Simulation summary

When 1T-platinum(IV) selenide is calculated with rev-vdW-DF2, the min. optical phonon freq. at Γ (imag. as negative) is 158.9 cm^-1.

When Al₃CoRu₂ (Cmmm) is calculated with DFT (LDA), the DOS within ~0.2 eV of EF is 0.766 states/eV per atom.

When Al₂S₂Se₃ (Cm) (constrained to the In₂Se₃S₂ lattice) is calculated with HSE06+D3(BJ), the computed energy band gap is 1.8 eV.

When AsIn₂P (R3̄m) is calculated with DFT-r2SCAN, the computed lowest direct bandgap is 0.499 eV.

When Sr4PbS5 (I4/m) is calculated with PET-MAD-S 1.6 (machine-learned potential), the formation enthalpy is -2.1 eV/atom.

We ran r2SCAN+D3(BJ) on In₂S₃Sb₂Te₃ (P2/m) ([100], [010] shear strain component = +2.4%) and found that its DOS within ~0.2 eV of EF is 0.217 states/eV per atom, its strain-induced change in total energy is 1.382 meV atom⁻¹ and its τ_shear is 0.672 GPa.

When Cu₂CdGeS₄ (copper cadmium germanium sulfide) (C2) is calculated with DFT-HSE06, the computed energy band gap is 1.8 eV. Experimentally, Cu2CdGeS4 (orthorhombic, Pmn21) has a band gap of 2.05 eV.

We ran DFT-PBEsol on BaSrTi₂O₆ (BST 50/50) (P4mm) ((001) biaxial strain, ε = +0.8%) and found that its cell volume per atom is 12 Å³ per atom.